Simulation summary

## amorphous Al2O3 bearing 7.2 OH groups per square nanometer, F atom (bonded to Si; F-Si 1.63 Å) of intact adsorbed SiF4, adsorbed at a surface density of 0.90 × 10¹⁴ per cm²
HSE06 ΔSCF on r²SCAN+rVV10 geometries results
remark: not checked against measurements; one small patch, and a learned potential made the glass; the surface is metastable, as it has a lower form; a bond of the surface opens
F 1s XPS chemical shift referenced to the F atom bonded to Si in the free SiF4 molecule: -3.35 eV

## bare W(110), F atom (bonded to 2 W of the surface) of reacted MoF6 (split into F4Mo (on W) and 2 × F (on W)), coverage 0.88 per nm²
r²SCAN ΔSCF on r²SCAN+rVV10 geometries results
remark: not checked against measurements; other products may be lower
F 1s BE shift (after adding the work function of the surface without adsorbates, reference: F attached to Mo in MoF6 vapor): -3.87 eV
initial-state component of the F 1s binding energy shift with respect to F bound to Mo in gaseous MoF6, vacuum-referenced by adding the adsorbate-free surface's work function: -1.04 eV
final-state contribution to the F 1s core-level shift relative to F bonded to Mo in gas-phase MoF6, with the work function of the adsorbate-free surface added: -2.83 eV